First-principles data

BaAg4S3 in P-1 by r2SCAN+rVV10 → formation energy -0.67 eV per atom
VCr in P4/nmm, (001)-oriented surface, nonmagnetic calculation by GGA-PBE → work function 3.98 eV
rock-salt YTe in Fm-3m by GGA-PBE → net magnetic moment 0.00 μB per atom
YOBr in P4/nmm, (001)-oriented surface by HSE06, with the vacuum from r2SCAN+rVV10 → ionisation energy by HSE06 7.86 eV, electron affinity by HSE06 2.22 eV